compound	system	theory	remark	result
first transition state in the aqueous cleavage of the Si-H bond of Si(SiH3)(OH)2-H (a cluster model of silicon) by F⁻	3 further explicit waters, etchant at 1 mol/L, associative path; at this point: Si-F forms	ωB97M-V/SMD//B3LYP-D4	-	Si-H Wiberg bond order (bond to the leaving group) 0.86; intrinsic atomic orbital charge on the central Si 1.26 e; intrinsic atomic orbital charge on the leaving H -0.21 e; Si-F Wiberg bond order (forming bond) 0.19
first transition state in the aqueous cleavage of the Si-H bond of Si(GeH3)2F-H (a cluster model of SiGe) by OH⁻	3 further explicit waters, etchant at 1 mol/L, associative path; at this point: Si-O forms and 2 H transfers	ωB97M-V/SMD//B3LYP-D4	-	Si-H Wiberg bond order (bond to the leaving group) 0.92; intrinsic atomic orbital charge on the central Si 0.80 e; intrinsic atomic orbital charge on the leaving H -0.15 e; Si-O Wiberg bond order (forming bond) 0.14
first transition state in the aqueous cleavage of the Si-H bond of Si(SiH3)2(OH)-H (a cluster model of silicon) by HF	3 further explicit waters, etchant at 1 mol/L, associative path; at this point: Si-F forms and 2 H transfers	ωB97M-V/SMD//B3LYP-D4	-	Si-H Wiberg bond order (bond to the leaving group) 0.91; intrinsic atomic orbital charge on the central Si 0.71 e; intrinsic atomic orbital charge on the leaving H -0.16 e; Si-F Wiberg bond order (forming bond) 0.25
first transition state in the aqueous cleavage of the Si-H bond of Si(SiH3)(PH2)(OH)-H (a cluster model of silicon with phosphorus) by HF2⁻	3 further explicit waters, etchant at 1 mol/L, associative path; at this point: Si-F forms	ωB97M-V/SMD//B3LYP-D4	-	Si-H Wiberg bond order (bond to the leaving group) 0.85; intrinsic atomic orbital charge on the central Si 0.86 e; intrinsic atomic orbital charge on the leaving H -0.22 e; Si-F Wiberg bond order (forming bond) 0.15
transition state in the aqueous oxidation of the Si-H bond of Si(AsH2)(SiH3)(OH)-H (a cluster model of silicon with arsenic) by peracetic acid	3 further explicit waters, etchant at 1 mol/L, one-step oxidation; at this point: Si-O forms, H-O forms, Si-H breaks, O-O breaks and H transfer	ωB97M-V/SMD//B3LYP-D4	-	Si-H Wiberg bond order (bond to the leaving group) 0.65; intrinsic atomic orbital charge on the central Si 0.95 e; intrinsic atomic orbital charge on the leaving H -0.12 e; Si-O Wiberg bond order (forming bond) 0.44
transition state in the aqueous oxidation of the Si-H bond of Si(SiH3)2F-H (a cluster model of silicon) by H2O2 with HF	3 further explicit waters, etchant at 1 mol/L, its parts already together, one-step oxidation; at this point: Si-O forms, H-O forms, Si-H breaks, O-O breaks and 4 H transfers	ωB97M-V/SMD//B3LYP-D4	-	Si-H Wiberg bond order (bond to the leaving group) 0.65; intrinsic atomic orbital charge on the central Si 0.87 e; intrinsic atomic orbital charge on the leaving H -0.09 e; Si-O Wiberg bond order (forming bond) 0.51
second intermediate in the aqueous oxidation of the Si-H bond of Si(GeH3)2(OH)-H (a cluster model of SiGe) by peracetic acid	3 further explicit waters, etchant at 1 mol/L, multistep oxidation; at this point: adduct	ωB97M-V/SMD//B3LYP-D4	-	Si-H Wiberg bond order (bond to the leaving group) 0.92; intrinsic atomic orbital charge on the central Si 0.69 e; intrinsic atomic orbital charge on the leaving H -0.14 e
the intermediate in the aqueous oxidation of the Si-H bond of Si(OSiH3)(SiH3)(OH)-H (a cluster model of silicon with oxygen) by H2O2	3 further explicit waters, etchant at 1 mol/L, multistep oxidation; at this point: adduct	ωB97M-V/SMD//B3LYP-D4	-	Si-H Wiberg bond order (bond to the leaving group) 0.84; intrinsic atomic orbital charge on the central Si 1.22 e; intrinsic atomic orbital charge on the leaving H -0.22 e
intermediate in the aqueous cleavage of the Si-H bond of Si(AsH2)(SiH3)(OH)-H (a cluster model of silicon with arsenic) by water	3 further explicit waters, in pure water, associative path; at this point: adduct	ωB97M-V/SMD//B3LYP-D4	-	Si-H Wiberg bond order (bond to the leaving group) 0.74; intrinsic atomic orbital charge on the central Si 0.92 e; intrinsic atomic orbital charge on the leaving H -0.30 e
first transition state in the aqueous cleavage of the Si-H bond of Si(NH2)3-H (a cluster model of hydrogen-rich nitride or polysilazane) by water	3 further explicit waters, in pure water, associative path; at this point: Si-O forms and H transfer	ωB97M-V/SMD//B3LYP-D4	-	Si-H Wiberg bond order (bond to the leaving group) 0.86; intrinsic atomic orbital charge on the central Si 1.49 e; intrinsic atomic orbital charge on the leaving H -0.22 e; Si-O Wiberg bond order (forming bond) 0.14
second transition state in the aqueous cleavage of the Si-H bond of Si(GeH3)F2-H (a cluster model of SiGe) by F⁻	3 further explicit waters, etchant at 1 mol/L, associative path; at this point: Si-O forms and Si-F breaks	ωB97M-V/SMD//B3LYP-D4	-	Si-H Wiberg bond order (bond to the leaving group) 0.86; intrinsic atomic orbital charge on the central Si 1.35 e; intrinsic atomic orbital charge on the leaving H -0.20 e; Si-O Wiberg bond order (forming bond) 0.03
transition state in the aqueous cleavage of the Si-H bond of Si(BH3⁻)(SiH3)(OH)-H (a cluster model of silicon with boron) by water	3 further explicit waters, in pure water, direct path with no adduct; at this point: Si-O forms, Si-H breaks and 3 H transfers	ωB97M-V/SMD//B3LYP-D4	-	Si-H Wiberg bond order (bond to the leaving group) 0.28; intrinsic atomic orbital charge on the central Si 1.06 e; intrinsic atomic orbital charge on the leaving H -0.42 e; Si-O Wiberg bond order (forming bond) 0.60
intermediate in the aqueous cleavage of the Si-H bond of SiH(GeH3)2-H (a cluster model of SiGe) by HF2⁻	3 further explicit waters, etchant at 1 mol/L, associative path; at this point: adduct	ωB97M-V/SMD//B3LYP-D4	-	Si-H Wiberg bond order (bond to the leaving group) 0.92; intrinsic atomic orbital charge on the central Si 0.53 e; intrinsic atomic orbital charge on the leaving H -0.16 e; Si-F Wiberg bond order (new bond) 0.24
intermediate in the aqueous cleavage of the Si-H bond of Si(OSiH3)3-H (a cluster model of silicon's native oxide) by water (helped by H3PO4)	3 further explicit waters, etchant at 1 mol/L, associative path; at this point: adduct	ωB97M-V/SMD//B3LYP-D4	-	Si-H Wiberg bond order (bond to the leaving group) 0.83; intrinsic atomic orbital charge on the central Si 1.62 e; intrinsic atomic orbital charge on the leaving H -0.21 e
the second transition state in the aqueous cleavage of the Si-H bond of SiH3-H by HF	3 further explicit waters, etchant at 1 mol/L, associative path; at this point: Si-H breaks and H transfer	ωB97M-V/SMD//B3LYP-D4	-	Si-H Wiberg bond order (bond to the leaving group) 0.46; intrinsic atomic orbital charge on the central Si 0.89 e; intrinsic atomic orbital charge on the leaving H -0.28 e
intermediate in the aqueous oxidation of the Si-H bond of SiH(SiH3)2-H (a cluster model of silicon) by H2O2	3 further explicit waters, etchant at 1 mol/L, multistep oxidation; at this point: adduct	ωB97M-V/SMD//B3LYP-D4	-	Si-H Wiberg bond order (bond to the leaving group) 0.89; intrinsic atomic orbital charge on the central Si 0.41 e; intrinsic atomic orbital charge on the leaving H -0.17 e; Si-O Wiberg bond order (new bond) 0.28
intermediate in the aqueous cleavage of the Si-H bond of Si(GeH3)(SiH3)2-H (a cluster model of SiGe) by OH⁻	3 further explicit waters, etchant at 1 mol/L, associative path; at this point: adduct	ωB97M-V/SMD//B3LYP-D4	-	Si-H Wiberg bond order (bond to the leaving group) 0.91; intrinsic atomic orbital charge on the central Si 0.51 e; intrinsic atomic orbital charge on the leaving H -0.14 e; Si-O Wiberg bond order (new bond) 0.51
intermediate in the aqueous oxidation of the Si-H bond of SiH-H on an edge of a ten-atom cage cut from silicon and capped with H, as on a (100) face (a cluster model of silicon) by HO2⁻	3 further explicit waters, etchant at 1 mol/L, multistep oxidation; at this point: adduct	ωB97M-V/SMD//B3LYP-D4	-	Si-H Wiberg bond order (bond to the leaving group) 0.89; intrinsic atomic orbital charge on the central Si 0.57 e; intrinsic atomic orbital charge on the leaving H -0.18 e; Si-O Wiberg bond order (new bond) 0.41
the first transition state in the aqueous cleavage of the Si-H bond of SiH(SiH3)2-H (a cluster model of silicon) by F⁻ with NH4⁺	3 further explicit waters, etchant at 1 mol/L, its parts already together, associative path; at this point: Si-F forms	ωB97M-V/SMD//B3LYP-D4	-	Si-H Wiberg bond order (bond to the leaving group) 0.85; intrinsic atomic orbital charge on the central Si 0.30 e; intrinsic atomic orbital charge on the leaving H -0.23 e; Si-F Wiberg bond order (forming bond) 0.14
transition state in the aqueous oxidation of the Si-H bond of SiH(GeH3)2-H (a cluster model of SiGe) by peracetic acid	3 further explicit waters, etchant at 1 mol/L, one-step oxidation; at this point: Si-O forms, H-O forms, Si-H breaks, O-O breaks and 2 H transfers	ωB97M-V/SMD//B3LYP-D4	probably too high, as this functional overestimates saddles with a long O-O bond	Si-H Wiberg bond order (bond to the leaving group) 0.62; intrinsic atomic orbital charge on the central Si 0.33 e; intrinsic atomic orbital charge on the leaving H 0.00 e; Si-O Wiberg bond order (forming bond) 0.12
second transition state in the aqueous oxidation of the Si-H bond of SiH(GeH3)F-H (a cluster model of SiGe) by H2O2	3 further explicit waters, etchant at 1 mol/L, multistep oxidation; at this point: H-O forms, Si-H breaks and O-O breaks	ωB97M-V/SMD//B3LYP-D4	-	Si-H Wiberg bond order (bond to the leaving group) 0.64; intrinsic atomic orbital charge on the central Si 1.08 e; intrinsic atomic orbital charge on the leaving H -0.12 e
second transition state in the aqueous cleavage of the Si-H bond of Si(GeH3)(SiH3)2-H (a cluster model of SiGe) by HF	3 further explicit waters, etchant at 1 mol/L, associative path; at this point: Si-H breaks and H transfer	ωB97M-V/SMD//B3LYP-D4	-	Si-H Wiberg bond order (bond to the leaving group) 0.35; intrinsic atomic orbital charge on the central Si 0.48 e; intrinsic atomic orbital charge on the leaving H -0.31 e
second transition state in the aqueous oxidation of the Si-H bond of Si(GeH3)2(OH)-H (a cluster model of SiGe) by HO2⁻	3 further explicit waters, etchant at 1 mol/L, multistep oxidation; at this point: H-O forms, Si-H breaks, O-O breaks and H transfer	ωB97M-V/SMD//B3LYP-D4	probably too high, as this functional overestimates saddles with a long O-O bond	Si-H Wiberg bond order (bond to the leaving group) 0.50; intrinsic atomic orbital charge on the central Si 0.96 e; intrinsic atomic orbital charge on the leaving H -0.15 e
intermediate in the aqueous oxidation of the Si-H bond of Si(OH)2F-H by H2O2	3 further explicit waters, etchant at 1 mol/L, multistep oxidation; at this point: adduct	ωB97M-V/SMD//B3LYP-D4	-	Si-H Wiberg bond order (bond to the leaving group) 0.81; intrinsic atomic orbital charge on the central Si 1.68 e; intrinsic atomic orbital charge on the leaving H -0.23 e